First-principles data

crystal & symmetry & method & bulk elastic modulus [GPa] \\
\hline
Hf4PdAg & P4/mmm & r2SCAN meta-GGA & 131 \\